Simulation summary

compound, space group, case, functional, remark, result
"indium zinc oxide (amorphous, 1 In per 3 Zn)", -, "Zn atom (neighbours O at 2.02, 2.05, 2.06 and 2.24 Å; H at 1.76 Å; nearest metal Zn at 2.76 Å; 1.76 Å from the defect) at interstitial H (charge 0; as H on metal; nearest metals Zn at 1.7 Å, Zn at 1.8 Å, Zn at 2.5 Å, Zn at 2.8 Å and Zn at 2.8 Å)", r2SCAN, a learned potential made the glass; the structure isn't a minimum in HSE06; the isotropic part lacks core polarization; this form is never the stable one in HSE06, Fermi contact term a_iso for ⁶⁷Zn -35.8 MHz; smallest-magnitude principal value of the ⁶⁷Zn hyperfine tensor -19.2 MHz; intermediate-magnitude principal component of the zinc-67 hyperfine interaction -39.9 MHz; principal ⁶⁷Zn HFCC (largest in magnitude) -48.3 MHz
Re2Al, I4/mmm, stoichiometric crystal, RPBE + transition-state theory with an assumed prefactor, "the same calculation in r2SCAN missed its lab check on diffusion in compounds; the path's top is no true saddle, so the barrier is a little low; a lower path may exist", "activation energy for net-transport (non-tracer) diffusion of Re in the basal plane at 300 °C 4.34 eV; base-10 logarithm of the in-plane (basal) diffusion coefficient of Re for net transport rather than tracer motion, in cm²/s, at 100 °C -59.2; base-10 logarithm of the in-plane (basal) diffusion coefficient of Re for net transport rather than tracer motion, in cm²/s, at 300 °C -38.7; base-10 logarithm of the in-plane (basal) diffusion coefficient of Re for net transport rather than tracer motion, in cm²/s, at 400 °C -33.1"
Li2IrIn, "F-43m, cubic", -, PBEsol, not checked against measurements, Sharvin conductance per unit area through the (001) plane 0.674 ×10¹⁵ S/m²; Sharvin conductance per unit area through the (110) plane 0.652 ×10¹⁵ S/m²; Sharvin conductance per unit area through the (111) plane 0.645 ×10¹⁵ S/m²; average Sharvin conductance per unit area over all plane orientations 0.661 ×10¹⁵ S/m²
MoP, "P-6m2, hexagonal", "freestanding [10-10]-oriented nanowire, 0.44 nm in diameter,, 6 atoms per repeat, as Mo3P3, 300 K, current along the wire", PBEsol on rescaled r2SCAN geometries, not checked against measurements; partly reconstructed from the ideal cut; very sensitive to the Fermi level, conductance in the ballistic limit 1.08 G₀; area-specific ballistic conductance G_bal/A 0.550 ×10¹⁵ S/m²; Sharvin conductance per unit area relative to the bulk value 0.888; electrical conductivity normalized to the bulk value for the same constant relaxation time 0.479; percentage of ballistic conductance carried by majority-spin electrons 94 %
a-InGaZnO4 cooled at a rate of 3 × 10¹² K/s, -, "O atom (bonded to 2 In and 1 Zn; 2.77 Å from the defect) at an O vacancy (charge +2; the missing O was bonded to 2 In and 1 Ga; nearest metals In at 2.5 Å, In at 2.6 Å, Ga at 2.6 Å, Ga at 3.2 Å and Zn at 3.2 Å)", HSE06 on r2SCAN geometries, such values missed their lab check; a learned potential made the glass, ¹⁷O quadrupole coupling constant (C_Q) 5.33 MHz
hydrogenated amorphous SiCN with 39 atomic percent hydrogen (simulated as Si36N22C28H54), -, "one H2 molecule, at one cell's lowest site, centred 2.4 Å from the nearest atom of the undisturbed glass, closest contact H to H 2.39 Å", r2SCAN+rVV10, not checked against measurements; the glass is a bond-switching model, "binding energy of the dissolved species in the host (free gas as zero, negative if bound) -0.12 eV; ZPE correction to E_sol 0.07 eV"
"AlN(0001), with NH2 on three in four of the top Al atoms and NH3 on the rest", -, "reaction N-H* + MoO2Cl2 → N-MoO2Cl* + HCl, 1.00 nm² cell, gas at 10 Pa", transition-state theory on rev-vdW-DF2//r2SCAN+rVV10, this method missed its lab check on sticking probabilities; a higher saddle may lie on the way; a lower path may exist; other bonds change too; the polar slab has an unscreened field; the saddle may be that of another motion, lg of the reactive collision probability at the surface at 250 °C -7.1
gaseous Rh(EtCp)2, -, name: bis(ethylcyclopentadienyl)rhodium, ωB97M-V without VV10//ωB97X-D3(BJ), not checked against measurements, rotationally averaged electronic polarisability in the static limit 27.8 Å³
*SiCl3 → *SiCl2 + *Cl over Mo(321), -, -, harmonic transition-state theory on RPBE//rev-vdW-DF2, a reactant or product has no intact minimum; further bonds break past the saddle, log10 of the forward rate constant in s⁻¹ at 200 °C 12.0; log10 of the forward rate constant in s⁻¹ at 300 °C 12.1; log10 of the forward rate constant in s⁻¹ at 400 °C 12.2
diamond cubic Si, -, "As–Pt defect pair (As(Si)–Pt(Si)), charge 0, spin 1/2, about Cs symmetry, nucleus: As with 3 Si at 2.37 to 2.38 Å and 1 Pt at 2.43 Å, part of the defect, 2.43 Å from the atom with the most spin", DD-PBE0 on HSE06 geometries, -, ⁷⁵As nuclear quadrupole coupling constant -109 MHz; atomic spin population (Voronoi partitioning) 0.016 electrons
"amorphous mixed oxide of indium, gallium and zinc in the atomic proportions 1:3:6", -, "O atom (bonded to 4 Zn; 3.02 Å from the defect) at interstitial H (charge -1; as a hydroxyl; nearest metals Zn at 2.5 Å, Zn at 2.6 Å, In at 2.7 Å, Ga at 3.0 Å and Zn at 3.0 Å)", r2SCAN, "not checked against measurements; a learned potential made the glass; it may ionize in a larger cell; metals trap two of the electrons, and in HSE06 such forms are almost never as stable as charge +1; includes a lasting rearrangement of the glass; without the cell's charged background, about 0.2 eV higher per unit of positive charge; with the core hole its sign may differ", "O 1s binding energy shift without final-state effects, relative to the O average in the defect-free film -0.24 eV; O 1s BE shift (initial state only, same atom, defective minus pristine) 0.02 eV"
(10-14) surface of NiCl2, -, "top Ni atom (originally bonded to 5 Cl) carrying 1 HCOO (the surface has 1 Cl fewer), 1.44 nm² cell", r2SCAN+rVV10, -, "Bader charge q of the nickel atom 1.16 e; combined Bader charge of the ligands -0.65 e; outward shift of the Ni atom -0.02 angstrom; shortest bond length between the Ni atom and the surface 2.29 angstrom; CN of Ni to the surface (remaining bonds, excluding ligands) 4"
wurtzite Ga0.75Sc0.25N doped with 2.08% La on the cation sites, -, "stress-free, one quasi-random Ga35Sc12LaN48 cell, single domain", HSE06, not checked against measurements, "piezoelectric stress coefficient e33 1.51 C m⁻²; piezoelectric stress coefficient e31 -0.49 C m⁻²; piezoelectric stress coefficient e15 -0.29 C m⁻²; e31,f piezoelectric coefficient of a substrate-clamped film -1.16 C m⁻²"
TiC, "Fm-3m, cubic", "one B atom captured by the Ti monovacancy, B next to 4 C, host C displaced off the lattice sites", PBEsol on rescaled r2SCAN geometries, "not checked against measurements; the lone vacancy reconstructs, with host C displaced off the lattice sites", "interstitial B–vacancy binding energy without zero-point correction (positive = attractive) 2.59 eV; zero-point-corrected vacancy binding energy E_bind of interstitial B (ZPE from r2SCAN, positive when binding is favorable) 2.60 eV"
clean Ir(111), -, "O atom (in C4CrO4; bonded to C; O-C 1.15 Å; one of 3 alike) of reacted Cr(CO)6 (split into C4CrO4 (on Ir) and 2 × CO (on Ir)), coverage 0.98 per nm²", r2SCAN on r2SCAN+rVV10 geometries, other products may be lower, "ground-state QTAIM charge of O -1.15 e; Bader atomic charge q(O) in the core-hole final state, hole charge counted -0.73 e; gain in QTAIM electron population of the adsorbate due to the core hole (exaggerates the charge transfer) 0.88; range (max − min) of O 1s shifts over like atoms in the initial-state approximation 0.37 eV"
gas-phase reaction SiCl3OCH(CH2N(CH3)2)(CH3) → CH3CHCHN(CH3)CH3 + SiCl3OH, -, -, r2SCAN+rVV10//PBE0-D3(BJ), not checked against measurements, ΔHr(T = 298 K) 48.1 kJ/mol
bare Rh(111), -, "Cl atom (bonded to 3 Rh of the surface; one of 2 alike) of reacted Si2Cl6 (split into 2 × Cl2Si (on Rh) and 2 × Cl (on Rh)), coverage 1.01 per nm²", r2SCAN+rVV10, other products may be lower, shortest Cl(adsorbate)–Rh(surface) bond length 2.41 angstrom; maximum Cl–Rh bond distance to the substrate 2.45 angstrom; height above the topmost non-hydrogen atom of the adsorbate-free surface 1.9 angstrom
amorphous SiO2 with 4.1 OH per nm², -, "etch step (*O)2SiF(OH) + HF(g) → (*O)2SiF2 + H2O(g) (HF replacing OH), at a site where one Si atom starts bonded to F at 1.59, O at 1.59, O at 1.61, O at 1.63 Å, 1.45 nm² cell", transition-state theory on HSE06-D3(BJ)//r2SCAN+rVV10, "r2SCAN+rVV10 missed its lab check on barriers; one patch of a glass that a learned potential made; one site of one small amorphous model; the reference surface relaxed to a lower form; the surface is metastable, as it has a lower form", "log10 of the gas-surface reaction rate per open site in s⁻¹ at 1 Torr and 25 °C, gas phase as the initial state -6.1; log10 of the gas-surface reaction rate per open site in s⁻¹ at 1 Torr and 250 °C, gas phase as the initial state -2.6; log10 of the gas-surface reaction rate per open site in s⁻¹ at 1 Torr and 600 °C, gas phase as the initial state -0.6; log10 of the rate coefficient in s⁻¹ for crossing the activation barrier from the adsorbed state, 25 °C -3.0; log10 of the rate coefficient in s⁻¹ for crossing the activation barrier from the adsorbed state, 250 °C 3.4; log10 of the rate coefficient in s⁻¹ for crossing the activation barrier from the adsorbed state, 600 °C 6.7"
gas-phase dissociative ionization e⁻ + Ge(OH)(acac) → Ge(acac) + OH⁺ + 2 e⁻, -, acac: acetylacetonato, PBE0-D3(BJ)//ωB97X-D3(BJ), not checked against measurements, thermochemical reaction threshold ΔE(0 K) 17.21 eV
gas-phase ion-pair formation e⁻ + Si(nBu)Cl3 → SiCl3⁻ + nBu⁺ (rearranged) + e⁻, -, -, PBE0-D3(BJ)//ωB97X-D3(BJ), not checked against measurements, thermochemical reaction threshold ΔE(0 K) 7.99 eV
unsupported 8-cation-layer Hf0.5Zr0.5O2 (011) slab cleaved from the monoclinic P21/c phase, -, "Hf and Zr in alternate planes, with 3 × (O replaced by NH) on each face per 38 Å² cell", one-shot HSE06 on r2SCAN+rVV10 orbitals and geometries, not checked against measurements, "E_surf (mean of both faces, relative to the crystal and free NH3 and H2O at 0 K) 2.70 J m⁻²; E_rel w.r.t. bulk monoclinic P21/c, NH3(g) and H2O(g) at 0 K 793.0 meV per cation; reaction energy relative to the bare film per O replaced by NH, with NH3 consumed and H2O released (negative if favorable) 0.905 eV"
non-crystalline SiOₓ of composition x = 1.75 (Si40O70 cell), -, "reaction Si-O + H2O → Si-OH + H-O of one molecule with one Si-O bond, at one 1.64 Å bond picked for a low transition state and for a low product, with the attacked Si bonded to 3 O and 1 Si, and the leaving O to 2 Si at an angle of 139° to the bond", rev-vdW-DF2 on r2SCAN+rVV10 geometries, the same calculation in r2SCAN+rVV10 missed its lab check on reaction energies; the glass is a bond-switching model, "energy of reaction from the separated gas molecule and glass, negative when energetically favored -0.49 eV"
Ni13In9, "C2/m, monoclinic", "r2SCAN structure, axes b < c < a", HSE06, -, ⟨vF⟩ 4.99 ×10⁵ m/s
wurtzite ZnO doped with 25% Ca on the cation sites, -, "(0001) film at 0% biaxial strain, one quasi-random Zn36Ca12O48 cell", r2SCAN+rVV10, this method missed its lab check, "optical dielectric constant normal to the c-axis 3.94; electronic contribution-only relative permittivity ε∞,33, 3 ∥ c 3.95"
organosilicate glass (SiCOH) with two methyl groups to three Si (modelled as Si27C18O45H54), -, "reaction Si-CH3 + CH3OH → Si-OCH3 + CH4 of one molecule with one Si-CH3 bond, at one 1.83 Å bond picked as typical, with the attacked Si bonded to 3 O and 1 C, and the leaving C to 3 H and 1 Si at angles of 108°, 111° and 113° to the bond", transition-state theory on r2SCAN+rVV10, not checked against measurements; the glass is a bond-switching model; may be several orders of magnitude too high; no tunnelling or back reaction, "base-10 logarithm of the unimolecular rate constant in s⁻¹ for reaction of the pre-reactive complex at 25 °C -16.6; base-10 logarithm of the per-bond reaction rate in s⁻¹ under equilibrium with the gas phase (p = 1 bar, T = 25 °C) -25.0"
"indium zinc oxide (amorphous, 1 In per 1 Zn)", -, "36 Zn atoms, defect-free, quenched sample 4", r2SCAN, not checked against measurements; a learned potential made the glass, "initial-state Zn 1s core-level shift (CLS) from the mean binding energy of all Zn sites, averaged over the 32 with 4 O nearest neighbours 0.00 eV; initial-state Zn 1s core-level shift (CLS) from the mean binding energy of all Zn sites, averaged over the 4 with 5 O nearest neighbours 0.04 eV"
"amorphous mixed oxide of indium, gallium and zinc in the atomic proportions 4:1:1", -, "In atom (bonded to 6 O at 2.11 to 2.30 Å), defect-free, quenched sample 2", HSE06 on r2SCAN geometries, "such values missed their lab check, which had only other elements; a learned potential made the glass", indium-115 quadrupolar coupling C_Q -149 MHz
reaction Al(CH3CH(CH2)CH3)2(CH2CHCH2)* → Al(CH3CH(CH2)CH3)2* + CH2CHCH2* on Al/Rh-terminated RhAl(110), -, -, harmonic transition-state theory on r2SCAN+rVV10//rev-vdW-DF2, "the same calculation in rev-vdW-DF2 missed its lab check on barriers; the barrier may be far too high, as the path may not begin at the reactant's lowest pose; the path may not begin at the reactant's pose; no saddle was found on the path", "common logarithm of the rate constant of the back reaction in s⁻¹ per site, at 300 °C and unit coverages 4.4; log10 of the reactive uptake coefficient per gas-surface collision at T = 300 °C 0.0"
alpha-Al2O3, "R-3c, rhombohedral", "Al monovacancy (V(Al)), charge -1, spin 1, about C1 symmetry, nucleus: Al with 6 O at 1.82 to 1.97 Å, 1.93 Å from the atom with the most spin", DD-PBE0 on HSE06 geometries, -, quadrupole coupling constant CQ(²⁷Al) 3.10 MHz; atomic spin population (Voronoi partitioning) -0.007 electrons
the reaction SiH2Cl2* → SiH2Cl* + Cl* on Ni/Si-terminated NiSi(111) precovered with 2.6 Si per nm², -, 1.16 nm² cell, optB88-vdW//rev-vdW-DF2, not checked against measurements, ΔrE for separately adsorbed species -0.68 eV
clean W(110), -, "bis(ethylbenzene)molybdenum adsorbed on a full inhibitor layer of acetic acid (bound by AcOH → C2H3O2* + ½ H2; 7.4 per nm²), less one molecule per cell,, 1.48 nm² cell", rev-vdW-DF2//r2SCAN+rVV10, not checked against measurements, E_ads of the molecule (negative = bound) -0.52 eV
the gas-phase reaction SiH2Cl2 + H2O → SiH2Cl(OH) + HCl, -, -, ωB97M(2)//PBE0-D3(BJ), not checked against measurements; the barrier from the reactants' complex may be much higher, "apparent enthalpy barrier of the single step at 298 K, relative to infinitely separated reactants 61.1 kJ/mol"